First-principles data

YMnGe(100) (#62) (outermost layer Y, subsurface Mn) was studied in r²SCAN, where its tensile surface stress averaged over directions equals 1.1 N/m.
The (010) face of NaAlI$_4$ (sodium aluminum iodide) (#62) (outermost layer a half-occupied layer of I, subsurface NaAlI$_2$) was studied in r2SCAN+rVV10, where its tensile surface stress averaged over directions equals 0.0 N/m.
ZnIn$_4$Ga(110) (#97) (outermost layer a half-occupied layer of In, subsurface In) was studied in r²SCAN, where its tensile surface stress averaged over directions equals 0.7 N/m.
The (100) face of SnS (stannous sulfide) (#19) (outermost layer Sn, subsurface Sn and S) was studied in r2SCAN+rVV10, where its tensile surface stress averaged over directions equals 0.0 N/m.
The (101) surface of Ag5(PO4)Te (P4/nmm) (ending in 2 O over O) was studied in r²SCAN, where its tensile surface stress averaged over directions equals 0.3 N/m.
Within r2SCAN+rVV10, the (011) surface of AgC2N3 (Pnma) (ending in CN2 over AgC) is found to have a tensile surface stress averaged over directions of 0.1 N/m.
The (100) surface of L12 ScPt3 (Pm-3m) (ending in half a plane of Pt over ScPt) was studied in r²SCAN, where its tensile surface stress averaged over directions equals 1.2 N/m.
Within r²SCAN, the (110) surface of beta-Sn (I41/amd) (ending in half a plane of Sn over Sn) is found to have a tensile surface stress averaged over directions of 0.5 N/m.
Ba$_7$Al$_{13}$(0001) (#164) (outermost layer a half-occupied layer of Ba, subsurface Al) was studied in r²SCAN, where its tensile surface stress averaged over directions equals 0.4 N/m.
Within r²SCAN, CuRh(SO$_4$)$_2$(10-1) (#12) (outermost layer 3 O, subsurface O) is found to have a tensile surface stress averaged over directions of 1.9 N/m.
Within r²SCAN, LiCaSi$_2$(001) (#62) (outermost layer Si, subsurface Li) is found to have a tensile surface stress averaged over directions of -0.3 N/m.
Within r²SCAN, EuAuIn$_2$(010) (#63) (outermost layer Eu, subsurface 2 In) is found to have a tensile surface stress averaged over directions of 0.0 N/m.
AlTiN$_2$(100) (#123) (outermost layer a half-occupied layer of TiN, subsurface AlN) was studied in r²SCAN, where its tensile surface stress averaged over directions equals 1.9 N/m.
Within r2SCAN+rVV10, the (110) surface of Pb3SnTe4 (P4/mmm) (ending in Pb3SnTe4 over Pb3SnTe4) is found to have a tensile surface stress averaged over directions of 0.0 N/m.
CrRh$_2$Se$_4$(20-1) (#12) (outermost layer Se, subsurface Rh, Se and Cr) was studied in r²SCAN, where its tensile surface stress averaged over directions equals 1.1 N/m.
Within r²SCAN, the (10-10) surface of Ti3O2 (R-3c) (ending in Ti3O2 over Ti3O2) is found to have a tensile surface stress averaged over directions of 0.3 N/m.
Within r2SCAN+U, Nb$_9$WO$_{25}$(100) (#5) (outermost layer a half-occupied layer of O, subsurface NbO) is found to have a tensile surface stress averaged over directions of 1.9 N/m.
ZrCuSi(100) (#62) (outermost layer a half-occupied layer of Zr, subsurface a half-occupied layer of Zr and Cu) was studied in r²SCAN, where its tensile surface stress averaged over directions equals 1.7 N/m.
Within r²SCAN, rutile tin(IV) oxide(100) (#136) (outermost layer O, subsurface Sn) is found to have a tensile surface stress averaged over directions of 1.9 N/m.
HfNb$_5$C$_4$(100) (#12) (outermost layer Nb$_2$C, subsurface HfNbC$_2$) was studied in r²SCAN, where its tensile surface stress averaged over directions equals 2.1 N/m.
Sr$_2$AgAuO$_4$(010) (#12) (outermost layer a half-occupied layer of Sr, subsurface O) was studied in r²SCAN, where its tensile surface stress averaged over directions equals -0.1 N/m.
Within r²SCAN, AgCu$_3$V$_4$O$_{12}$(100) (#204) (outermost layer a half-occupied layer of V, subsurface 4 O) is found to have a tensile surface stress averaged over directions of -1.9 N/m.
The (010) surface of Tb2Rh3Sn5 (Cmc21) (ending in Rh over Sn and Sn) was studied in r²SCAN, where its tensile surface stress averaged over directions equals 1.4 N/m.
YCuP$_2$(100) (#129) (outermost layer YCuP$_2$, subsurface YCuP$_2$) was studied in r²SCAN, where its tensile surface stress averaged over directions equals 0.3 N/m.
Within r²SCAN, the (001) surface of MgGaN (P4/nmm) (ending in Mg over N) is found to have a tensile surface stress averaged over directions of 3.0 N/m.
Ba$_5$Mg$_2$(021) (#72) (outermost layer Ba, subsurface Ba and BaMg$_2$) was studied in r²SCAN, where its tensile surface stress averaged over directions equals 0.3 N/m.
Within r²SCAN, Ba$_3$SrO$_4$(130) (#65) (outermost layer a half-occupied layer of BaSr, subsurface O) is found to have a tensile surface stress averaged over directions of 0.1 N/m.
Within r²SCAN, the (001) surface of Cr4Al11 (P-1) (ending in Cr over Al) is found to have a tensile surface stress averaged over directions of 0.0 N/m.
Within r²SCAN, double perovskite Ca$_2$FeReO$_6$(10-1) (outermost layer a half-occupied layer of O, subsurface a half-occupied layer of O, O, Ca$_2$FeRe, O, 2 O, 2 O and O) is found to have a tensile surface stress averaged over directions of 0.5 N/m.
The (111) surface of Co2CrGa (Fm-3m) (ending in half a plane of Ga over Co) was studied in r²SCAN, where its tensile surface stress averaged over directions equals 1.2 N/m.
The (001) surface of SrO2 (I4/mmm) (ending in O over Sr) was studied in r²SCAN, where its tensile surface stress averaged over directions equals 1.2 N/m.
The (010) face of VP$_4$ (vanadium tetraphosphide) (#15) (outermost layer 2 P, subsurface 2 P and V) was studied in r²SCAN, where its tensile surface stress averaged over directions equals 2.3 N/m.